Bi substituting for Sb (site 3 of 4) in Ga₄HgSb₄Te (space group No. 160) (substitution level 1/16) was studied in GGA-PBEsol, where its calculated HOMO-LUMO energy gap ΔEHL equals 0.000 eV. a double perovskite PtZnLa₂O₆(010) slab (5.7 Å thick) was studied in HISS, where its electron affinity χ equals 5.13 eV.